| crystal | symmetry | case | functional | remark | result |
|---|---|---|---|---|---|
| TaNbV2O6 | R3 | spins alternating (0001) planes | HSE | - | maximum local spin moment 2.384 μB |
| Ba1 Nb1 O6 Pb1 Ti1 | I4/mmm | pressure: 3 GPa | GGA-PBEsol | - | calculated bandgap energy 0.00 eV |
| Ga5Al2Sb7 (gallium aluminum antimonide) | I-4m2 | - | r²SCAN | - | formation energy from the elements -0.24 eV/atom |
| Ge1 K1 Rh1 S4 | Imma | - | GGA-PBEsol | doubtful | directionally averaged hole effective mass (harmonic mean) 1.577 m_e |
| CuCo3Ni2 intermetallic | Amm2 | - | EAM (force field) | - | atomic volume 11.2 Å³ per atom |
| Zr2NbB6 (zirconium niobium boride) | R-3m | - | PET-OMat-S (machine-learned potential) | without LO-TO splitting | highest optical phonon frequency at Γ 764 1/cm |
| TaNb2Si2 (tantalum niobium silicide) | P4/mbm | (110)-plane biaxial strain: -0.8% | r²SCAN | - | a 6.699 angstrom; lattice parameter c 3.475 angstrom; mass per unit volume 9.009 g/cm3; mean NN distance 2.522 angstrom; d_min(Si–first shell) 2.399 angstrom; longest Si–neighbour distance in the first coordination sphere 2.674 angstrom |
| HfRh5 intermetallic | Cmmm | (001)-plane biaxial strain: +0.5% | HSE | - | atomic volume 14.6 Å³ per atom |
| Pd4Ag5 intermetallic | Immm | (100)-plane biaxial strain: -1.5% | GGA-PBEsol | - | electronic DOS in a window of about ±0.2 eV centered on the Fermi energy 0.436 states/eV per atom; mean in-plane normal stress in the tension-positive convention -3.742 GPa |
| TiNi7 | P-6m2 | on the lattice of VNi7 | HSE | doubtful | electronic DOS in a window of about ±0.2 eV centered on the Fermi energy 0.319 states/eV per atom; spin polarization around the Fermi energy -28.68 % |
| CoNiHf3Si4 (cobalt nickel hafnium silicide) | Cm | - | r²SCAN | - | average distance from the Ni site to its 3 nearest neighbors 2.239 angstrom |
| Ag3 Se4 Te1 | Cmmm | uniaxially strained by -0.5% along [001] | r²SCAN | - | atomic volume 22.0 Å³ per atom |
| In2Al3As4Sb | I-4m2 | - | PET-MAD-S 1.6 (machine-learned potential) | without LO-TO splitting | highest optical phonon frequency at Γ 366 1/cm |
| MgTiIrGa | F-43m | - | HSE | - | formation energy from the elements -0.70 eV/atom |
| ZrPdSi (zirconium palladium silicide) | P-62m | - | MS0 | - | atomic volume 16.3 Å³ per atom |
| MnSn2 intermetallic | P4/mmm | - | GGA-PBEsol | not the ground state | bulk modulus B 61 GPa |